HfSSe₅TiZr (space group P1, No. 1) / LAK (remark: doubtful: it includes the strain energy of another functional's geometry) / energy of mixing from Hf2ZrSSe5 and ZrTi2SSe5 in the Cm structure: 4.789 meV/atom